* hcp Au (space group P63/mmc): SG4 (remark: without LO-TO splitting) highest optical phonon frequency at Γ 148 cm⁻¹
* MgBeGe2As4 (space group I-4): DFT (PBEsol) orientationally averaged effective hole mass (harmonic average) 0.159 m_0, G_Hill 34.60 GPa, VRH-averaged elastic modulus E 88.15 GPa, elastic constant C11 95.00 GPa, elastic constant C12 48.87 GPa
* Zn2HgPI3 (space group Pm): PET-OMAD-S (machine-learned potential) E_form -0.46 eV/atom
* BaIn2SnO6 (space group R3): SevenNet-l3i5 (machine-learned potential) elastic constant C44 37.61 GPa, isotropic Poisson ratio (VRH) 0.327, polycrystalline longitudinal elastic wave velocity v_l 5.194 km s⁻¹, polycrystalline transverse sound velocity 2.635 km s⁻¹, Debye temperature from elastic wave velocities 358.3 K
* ordered Mg0.5Cd0.5S0.5Se0.5 (space group P3m1), at a pressure of 1.5 GPa: HSE06@PBE theoretical energy gap 2.75 eV
* Ba3MgO4 (space group Pm-3m): mTASK electron effective mass m* 0.37 m_0
* Pt2Mo-type VNi2 (space group Immm), -1.6% biaxial strain in the (001) plane: HSE06 hybrid DFT electronic density of states near the Fermi level (within about 0.2 eV) 0.556 states/eV per atom, mean magnitude of the group velocity on the Fermi surface 5.302 10⁵ m/s, E_strained − E_unstrained 7.676 meV atom⁻¹, mean in-plane stress (negative in compression) -7.273 GPa
* zinc tin diphosphide (space group P-4m2), biaxially strained by +2% in the (001) plane, cell otherwise fixed: HSEsol theoretical minimum direct band gap 1.108 eV [observed: ZnSnP2 (chalcopyrite, I-42d): band gap 1.45 eV (300 K, direct, undoped)]
* ordered BaGe1.5Si0.5 (space group P-6m2): r2SCAN meta-GGA (ρλ)_c 35.07 10⁻¹⁶ Ω m²
* SrAgIn2Ge (space group I4mm): DFT (PBEsol) electronic density of states near the Fermi level (within about 0.2 eV) 0.248 states/eV per atom, G_Hill 21.36 GPa, VRH-averaged elastic modulus E 56.78 GPa, elastic constant C11 68.19 GPa, elastic constant C12 56.36 GPa, elastic constant C13 35.76 GPa
* MgLaAgIn (space group F-43m): DFT-LDA E_form -0.38 eV/atom
* HfFeNiSi2 (space group I-4m2), uniaxially strained by -1.6% along [001]: r2SCAN+SOC volume 13.2 Å³ per atom
* ordered Cd0.75Hg0.25Se0.5Te0.5 (space group P3m1): MS2 (remark: doubtful: the gap is so narrow that the bands may be crossed or inverted) theoretical energy gap 0.07 eV
* ordered TiZnIn0.5Ga0.5 (space group P-6m2): PET-OMAD-S (machine-learned potential) elastic constant C44 71.56 GPa, isotropic Poisson ratio (VRH) 0.259, polycrystalline longitudinal elastic wave velocity v_l 5.188 km s⁻¹, polycrystalline transverse sound velocity 2.959 km s⁻¹, Debye temperature from elastic wave velocities 388.2 K
* carborundum (space group I212121), at a pressure of 20 GPa: r2SCAN meta-GGA longest center-to-vertex distance in the C coordination polyhedron 1.572 Å, ΔV/V_0 -8.542 %
* ScRhNi2 (space group P4/mmm): r2SCAN meta-GGA min. optical phonon freq. at Γ (imag. as negative) 158.0 cm⁻¹
* ZrCuSn (space group P-6m2): HSE06 hybrid DFT volume 18.8 Å³ per atom
* Ge2Si (space group I41/amd), -1% (110) biaxial strain: PBEsol on HSE06 bands + SOC 300 K hole mobility μ_p, avg. over crystal directions 3933 cm²/Vs, average hole mobility in the strained plane at 300 K 4400 cm²/Vs
* Li2IrSb (space group F-43m): SevenNet-0 (machine-learned potential) G_Hill 20.87 GPa, VRH-averaged elastic modulus E 58.43 GPa, elastic constant C11 106.2 GPa, elastic constant C12 93.17 GPa, elastic constant C44 43.06 GPa, isotropic Poisson ratio (VRH) 0.400
* Ba2Ca3Bi2O2 (space group P-4m2): MS1 volume 29.0 Å³ per atom
* ScMn2Si2 (space group I4/mmm), at the lattice parameters of ErMn2Si2: DFT (PBEsol) min. optical phonon freq. at Γ (imag. as negative) 161.4 cm⁻¹
* Ni3Sn-type La3Al (space group P63/mmc): SevenNet-0 (machine-learned potential) E_form -0.22 eV/atom
* Ta2Pt (space group P4/nmm): PET-OMat-S (machine-learned potential) highest Γ-point phonon frequency of the simulation cell 171.5 cm⁻¹
* TiPt2Ga (space group P63/mmc): mBEEF electronic density of states near the Fermi level (within about 0.2 eV) 0.460 states/eV per atom
* Mg3Mn3Se4Te2 (space group P3m1), on the lattice of Mg3Zn3Se4Te2: r2SCAN meta-GGA average nearest-neighbour interatomic distance 2.542 Å, average of the 4 shortest interatomic distances from the Mn site 2.595 Å
* B2 RhGa: HSE06 hybrid DFT (remark: without LO-TO splitting) highest optical phonon frequency at Γ 189 cm⁻¹
* kesterite copper zinc tin selenide (space group I-4), under +1.5% shear between [110] and [001]: HSE06 hybrid DFT theoretical energy gap 0.89 eV [observed: unstrained Cu2ZnSnSe4 (I-4): band gap 1.04 eV]
* TaVAu6 (space group Cmmm): SevenNet-0 (machine-learned potential) min. optical phonon freq. at Γ (imag. as negative) 19.02 cm⁻¹
* ZrAuAl2 (space group P4/mmm): DFT (PBEsol) intrinsic resistivity at 300 K 15.3 μΩ·cm
* Sr2WCO6 (space group P-1): HSE06 hybrid DFT theoretical energy gap 2.67 eV
* Yb3LuCo8 (space group P-4m2): MACE-MPA-0 (machine-learned potential) volume 14.9 Å³ per atom
* Al3PAs2 (space group P3m1): TASK orientationally averaged effective hole mass (harmonic average) 0.433 m_0